Simulation summary

vacant oxygen site near the boundary between amorphous Al$_{2}$O$_{3}$ and the (-201) face of β-phase Ga$_{2}$O$_{3}$, 0.8 Å into the β-Ga2O3 from interface 2, at a site bonded to 3 Ga; hybrid DFT (HSE06) (remark: one site in one model; a metastable level; includes a wider rearrangement of the stack; this method missed its lab check); (+2/+1) defect level above E$_{V}$ of β-Ga$_{2}$O$_{3}$: 3.68 eV; transition level below conduction band of β-Ga2O3 (+2/+1): 0.52 eV; +2/+1 trap level above the valence band edge of amorphous Al$_{2}$O$_{3}$: 2.97 eV; trap level (+2/+1) below E$_{C}$ of a-Al$_{2}$O$_{3}$: 2.47 eV